First-principles data

Hf$_{4}$Co$_{7}$Si$_{6}$ in Im-3m, Al$_{Co}$ (6-fold site), site fraction 1/14
functional: SevenNet-l3i5 (machine-learned potential)
substitutional energy: 0.37 eV

In$_{3}$GaAs$_{3}$Sb in Pmm2, Ge$_{As}$ (next to 2 Ga and 2 In), site fraction 1/12
functional: DFT (r2SCAN)
remark: doubtful
substitutional energy: 1.16 eV